We ran PBE on LaGe₃ (P6₃/mmc) (nonmagnetic calculation) and found that its E_f is -0.50 eV/atom.

We ran r²SCAN on Sc₂Rh₂In (P4/mbm) and found that its computed bandgap is 0.00 eV.

We ran PBEsol+DMFT at 600 K, paramagnetic on LiCoF₄ (P2₁/c) (double counting: following, kelvin: 600) and found that its DMFT bandgap Eg in the PM phase is 4.5 eV, its largest persistent on-site moment along one axis in the paramagnetic DMFT solution is 3.8 μB and its max. local √⟨m_z²⟩ (DMFT) is 3.83 μB.

When MnFeO3 (P-1) (start: HSE06) is calculated with spin-polarised G₀W₀@HSE06, the energy of the lowest unoccupied d state relative to the CBM (G0W0 on HSE06) is 0.00 eV.

We ran r²SCAN on YNiGaGe₂ (Cmmm) and found that its mean atomic volume is 18.0 Å³ per atom.

When MgGe2Se3 (P-3m1) is calculated with r²SCAN, the net magnetic moment μ is 0.00 μ_B/atom.

We ran r²SCAN on FeBe₂Si₂ (C2/m) (remark: the magnetic order is undecided) and found that its maximum local magnetic moment is 1.02 μB, its volume magnetization μ0M is 0.19 T, its magnitude of the spin polarisation P at the Fermi energy is 13 % and its energy advantage of parallel spin alignment over the best alternative arrangement is 0.0 meV per magnetic atom.

We ran r²SCAN on NaSc(CO3)2 (P-4m2) and found that its mean atomic volume is 16.2 Å³ per atom.

When Zn₄Ni₃Co₂Se₉ (C2) is calculated with r²SCAN, the mean atomic volume is 21.5 Å³ per atom.

We ran PBE on RbFe₂SbTe₂ (Cmcm) and found that its density is 5.15 g cm⁻³, its E_compound − E_competing phases is 129 meV per atom, its cohesive energy per atom is 3.26 eV/atom and its density of states at the Fermi energy is 0.59 per eV per atom.

When N2S5O7 (P1) is calculated with r2SCAN+D4, the E_f is -0.55 eV/atom.

When BiZnO₂I (P4mm) is calculated with HSE06, the computed bandgap is 2.82 eV.

When Pt₄Sn₇Sb₆ (R3) is calculated with PBE, the mean atomic volume is 25.7 Å³ per atom.

We ran PBEsol on Ag₂BeSiO₄ (I4̄) and found that its E_f is -1.76 eV/atom.

We ran r²SCAN on ThCr2Si2-type BaRu₂As₂ and found that its mean atomic volume is 21.5 Å³ per atom.

We ran r²SCAN on CsCu₃Se₂ (R3̄m) and found that its first-step O₂ uptake by mass is 6.0 %.

When AgSbI₄ (Imma) is calculated with r2SCAN+rVV10, the computed smallest direct gap is 1.40 eV.

We ran r2SCAN+U on BaFeSi₂O₆ (C2/c) and found that its mean atomic volume is 12.5 Å³ per atom.

We ran r²SCAN on WNiSi (Cmcm) (nonmagnetic calculation) and found that its modulus of rigidity (G) is 161 GPa and its Young's modulus is 408 GPa.

When K₂NiBr₆ (P3̄m1) is calculated with r2SCAN+rVV10, the net magnetic moment μ is 0.00 μ_B/atom.

When FeRhSb (F4̄3m) is calculated with r²SCAN, the mean atomic volume is 18.4 Å³ per atom.

When BiMnF₈ (C2) is calculated with r2SCAN+U+rVV10, the E_f is -2.23 eV/atom.

When CsTh2Te6 (Amm2) is calculated with r2SCAN+rVV10, the mean atomic volume is 38.1 Å³ per atom.

We ran r2SCAN+D3 on PBr7Cl10 (R3) and found that its density is 2.93 g cm⁻³.